## orthorhombic Mo2InGaO8 (Imm2)
BEEF-vdW results
remark: doubtful: it includes the strain energy of another functional's geometry
energy of mixing ΔE_mix (reference states: MoGaO4 and MoInO4, both in space group I41md): 12.24 meV per atom